Computed values

1. MnCu3Al6 in #156, nickel-on-aluminum substitution (NiAl) (site 3 of 6), 1 in every 24 substituted: HSE06 density of states within about 0.4 eV of the Fermi level 0.261 states/eV per atom, spin polarisation near the Fermi level -29.54 %, net spin moment of the cell 12.41 μB, largest spin moment on one atom 3.690 μB
2. Ag3Cd in Pm-3m: r2SCAN density of states within about 0.4 eV of the Fermi level 0.252 states/eV per atom
3. Rb2WClBr5 in #107: PBEsol density of states within about 0.4 eV of the Fermi level 0.780 states/eV per atom, shear modulus (Hill average) 7.34 GPa, Young's modulus (Hill average) 18.83 GPa, elastic constant C11 25.58 GPa, elastic constant C12 6.91 GPa, elastic constant C13 11.07 GPa
4. Sr2WAgO6 in #12: BEEF-vdW density of states within about 0.4 eV of the Fermi level 0.231 states/eV per atom
5. ScTaCr4 in #216, zirconium-on-scandium substitution (ZrSc), 1 in every 4 substituted: mBEEF density of states within about 0.4 eV of the Fermi level 0.641 states/eV per atom
6. CrMnPd6 in #123: r²SCAN+rVV10 density of states within about 0.4 eV of the Fermi level 1.065 states/eV per atom, spin polarisation near the Fermi level 22.54 %, largest spin moment on one atom 4.283 μB
7. Ag3Sn in #139, zinc-on-silver substitution (ZnAg) (site 1 of 2), 1 in every 24 substituted: TM density of states within about 0.4 eV of the Fermi level 0.307 states/eV per atom
8. Rh3CuAl2 in #123, neutral copper antisite on the rhodium site (CuRh) (8-fold site), supercell of 24 atoms: vdW-DF-cx density of states within about 0.4 eV of the Fermi level 0.444 states/eV per atom
9. Ca2LaRh in #63: r2SCAN density of states within about 0.4 eV of the Fermi level 0.727 states/eV per atom
10. Ti3Pd5 in P4/mmm, Mg substituting for Pd (next to 5 Pd and 5 Ti), 1 in 20: r2SCAN density of states within about 0.4 eV of the Fermi level 0.698 states/eV per atom
11. HfZrTaSi6 in P2, neutral Hf vacancy, 36-atom cell: r²SCAN+SOC density of states within about 0.4 eV of the Fermi level 0.312 states/eV per atom
12. FePd2Au in P4/mmm: PBEsol density of states within about 0.4 eV of the Fermi level 0.701 states/eV per atom, spin polarisation near the Fermi level -52.55 %, largest spin moment on one atom 3.078 μB
13. Pd3NiSe8 in #12: rVV10 density of states within about 0.4 eV of the Fermi level 0.452 states/eV per atom
14. aluminium diboride (AlB2) in #191, germanium-on-aluminum substitution (GeAl), 1 in every 8 substituted: r²SCAN+D3(BJ) density of states within about 0.4 eV of the Fermi level 0.116 states/eV per atom
15. BaCo2Ga9 in P6/mmm, neutral Ga vacancy (10-fold site), 24-atom cell: r²SCAN+SOC density of states within about 0.4 eV of the Fermi level 0.329 states/eV per atom
16. LaTiSi in #129: HSE06 density of states within about 0.4 eV of the Fermi level 0.772 states/eV per atom
17. Pd14InSb in #123: r2SCAN density of states within about 0.4 eV of the Fermi level 1.036 states/eV per atom
18. GaSn2Sb in #122, lead-on-gallium substitution (PbGa), 1 in every 8 substituted: rev-vdW-DF2 density of states within about 0.4 eV of the Fermi level 0.190 states/eV per atom
19. Zr2Ni4AlSb in C2/m: optPBE-vdW density of states within about 0.4 eV of the Fermi level 0.576 states/eV per atom
20. Ta3B2 in P4/mbm: BLYP density of states within about 0.4 eV of the Fermi level 0.294 states/eV per atom
21. Nb2AlC MAX phase, ruthenium-on-aluminum substitution (RuAl), 1 in every 8 substituted: HSE06 density of states within about 0.4 eV of the Fermi level 0.360 states/eV per atom
22. Sr4Pd3AuZn4 in #6: LDA density of states within about 0.4 eV of the Fermi level 0.447 states/eV per atom
23. Fe5Al8 in #217: LDA density of states within about 0.4 eV of the Fermi level 0.589 states/eV per atom, spin polarisation near the Fermi level -51.97 %, largest spin moment on one atom 1.696 μB
24. NiAg8 in #139, palladium-on-silver substitution (PdAg) (next to 10 Ag and 2 Ni), 1 in every 24 substituted: r2SCAN density of states within about 0.4 eV of the Fermi level 0.471 states/eV per atom
25. Mg2Rh5ZnB2 in #127: vdW-DF3-opt1 density of states within about 0.4 eV of the Fermi level 0.343 states/eV per atom
26. TiPdGe in #187, neutral titanium antisite on the palladium site (TiPd), supercell of 36 atoms: LDA density of states within about 0.4 eV of the Fermi level 0.727 states/eV per atom
27. Ti2MoC2Si in P3m1, neutral Mo-on-Ti antisite (site 3 of 4), 48-atom cell: r²SCAN+rVV10 density of states within about 0.4 eV of the Fermi level 0.398 states/eV per atom
28. NbO in Pm-3m, Rh substituting for Nb, 8.33% Rh: HSE06 density of states within about 0.4 eV of the Fermi level 0.271 states/eV per atom, spin polarisation near the Fermi level 5.18 %, net spin moment of the cell 1.371 μB, largest spin moment on one atom 0.990 μB
29. LaAuGa2 in Cmcm: HSE06 density of states within about 0.4 eV of the Fermi level 0.277 states/eV per atom, shear modulus (Hill average) 46.23 GPa, Young's modulus (Hill average) 117.4 GPa, Poisson's ratio (Hill average) 0.270, longitudinal speed of sound in a polycrystal 3.949 km/s, transverse speed of sound in a polycrystal 2.217 km/s
30. Ga2GeBi in #122, neutral vacant germanium site (VGe), supercell of 32 atoms: r2SCAN density of states within about 0.4 eV of the Fermi level 0.493 states/eV per atom
31. HfZrTaS6 in #149: MS-B86bl density of states within about 0.4 eV of the Fermi level 0.394 states/eV per atom
32. Mn2SnS4 in Cmmm, P substituting for S (5-fold site), 1 in 16: PBEsol density of states within about 0.4 eV of the Fermi level 0.332 states/eV per atom, net spin moment of the cell 0.000 μB, largest spin moment on one atom 4.054 μB